Relaxed structures from a DFT study of the gas-phase protolysis HfF4 + CH3CH(CH3)OH → Hf(CH3CH(CH3)O)F3 + HF

They can include metastable forms and fragments. Learned potentials proposed many of the starting structures.

A free molecule (3 C, 3 F, 7 H, 1 Hf and 1 O atoms, singlet), relaxed in ωB97X-D3(BJ):
15
pbc="F F F"
Hf 0.904 -2.386 -0.092
C 0.073 1.439 -1.092
H 1.104 1.59 -0.734
H 0.113 1.009 -2.104
H -0.419 2.423 -1.152
C -0.686 0.518 -0.145
H -1.714 0.377 -0.523
C -0.745 1.05 1.281
H 0.273 1.183 1.682
H -1.289 0.351 1.934
H -1.26 2.023 1.31
O -0.069 -0.76 -0.142
F 2.018 -2.425 1.468
F -0.314 -3.866 -0.039
F 2.012 -2.526 -1.652

The reactants' complex (3 C, 4 F, 8 H, 1 Hf and 1 O atoms, singlet), relaxed in ωB97X-D3(BJ):
17
pbc="F F F"
Hf -1.196 -1.891 0.813
F -0.581 -0.606 2.113
F -2.846 -1.526 -0.139
F -1.872 -3.231 2.002
F 0.199 -2.891 -0.05
C 0.038 1.986 -0.028
H -0.117 1.75 1.035
H 0.843 2.732 -0.113
H -0.882 2.44 -0.43
C 0.414 0.729 -0.796
H 0.539 0.956 -1.868
C 1.663 0.045 -0.274
H 1.854 -0.892 -0.816
H 1.568 -0.174 0.801
H 2.528 0.712 -0.408
O -0.675 -0.24 -0.714
H -1.478 0.101 -1.129
